DFT results

Cl at the Σ17 (410)[001] symmetric tilt grain boundary in fcc Cu, solute coverage 1.26 atoms/nm² by PBEsol (remark: the same calculation in r2SCAN missed its lab check) -> segregation energy at the most stable site, relative to the most stable site in bulk Cu (negative = bound) -1.13 eV